Calculated properties

According to PBEsol+DMFT, TiNi6As (space group P4/mmm) has a largest screened d-shell local moment in the paramagnetic phase of 0.073 μB, a largest equal-time local magnetic moment of any d shell of 1.595 μB and a m*/m_band of 1.393.
According to PBEsol+DMFT, MnPdNiGa (space group I-4m2) has a largest screened d-shell local moment in the paramagnetic phase of 3.600 μB and a largest equal-time local magnetic moment of any d shell of 3.739 μB.
According to PBEsol+DMFT, FeNi4Zn3 (space group P4/mmm) has a largest screened d-shell local moment in the paramagnetic phase of 2.299 μB and a largest equal-time local magnetic moment of any d shell of 2.616 μB.
At the PBEsol+DMFT level, PdSn4 (space group Ccce) (+1% biaxial strain in the (001) plane) shows a largest screened d-shell local moment in the paramagnetic phase of 0.000 μB, a largest equal-time local magnetic moment of any d shell of 0.726 μB and a m*/m_band of 1.003.